With r2SCAN+rVV10, we obtain for a Hf atom (in C11H13Hf; bonded to H and 11 C, and to 2 Ru of the surface) of reacted HfCp2Me2 (split into C11H13Hf (on Ru) and CH3 (on Ru)) on clean Ru(0001) (0.99 nm⁻² coverage) (remark: other products may be lower) a bond length Hf-H of 2.20 Å, a shortest bond length Hf-C of 2.51 Å, a longest bond length Hf-C of 2.66 Å, a shortest bond length Hf-Ru (to the surface) of 2.72 Å, a longest bond length Hf-Ru (to the surface) of 2.81 Å and a height above the adsorbate-free surface's top heavy atom of 2.4 Å.